A neutral As interstitial in In3GaAs4 [Pm] (32-atom cell, from the pure elements) was studied in SevenNet-l3i5 (machine-learned potential), where its energy of formation equals 1.49 eV. A neutral Cu-on-P antisite (site 1 of 3) in Sr2AgCu3P4 [P-4m2] (30-atom cell) was studied in DFT (r2SCAN), where its DOS within ~0.4 eV of EF equals 0.306 states/eV per atom. the IrCu3Al6 (11-20) surface [P3m1] (d_slab = 4.1 Å) was studied in DFT-LDA, where its E_vac − EF equals 4.59 eV. Ba3Ru2BiO9 [P-3m1] was studied in OFR2, where its DOS within ~0.4 eV of EF equals 0.583 states/eV per atom. Within DFT (PBEsol), the (11-20) surface of LaYGeSe [R3m] (8.4 Å film) is found to have an E_vac − EF of 3.41 eV. Within OFR2, a neutral P vacancy in Ga4N3P [R3m] (32-atom cell) is found to have a DOS within ~0.4 eV of EF of 0.130 states/eV per atom. Within DFT (r2SCAN), the (100) surface of Y2ScGe2 [P4/mbm] (7.3 Å film) is found to have a DOS within ~0.2 eV of EF of 1.180 states/eV per atom. the CsSnFBr2 (010) surface [P2_1/m] (d_slab = 8.7 Å) was studied in PET-MAD-S 1.6 (machine-learned potential), where its surface formation energy equals 0.16 J m-2.